First-principles data

compound	symmetry	theory	result
Mg5CaSe6	P31m	PBEsol	hole conductivity effective mass (directional harmonic mean) 0.581 m_0
Gd4Rb3CsSe8	R-3m	HISS	hole conductivity effective mass (directional harmonic mean) 0.434 m_0; frequency of the highest optical mode at Γ in the computed cell 175.6 cm⁻¹; highest spin magnetic moment among all atomic sites 7.035 μB; mixing energy relative to RbGdSe2 and CsGdSe2 in the R-3m structure 4.112 meV/atom